First-principles data

Q: What does DFT (LDA) give for CdMg3O4 (Cmmm)?
A: The elastic Debye temperature is 670.4 K.

Task: estimate the DFT-HSE06 result for Rh4Ni (Immm).
Answer: elastic Debye temperature 468.3 K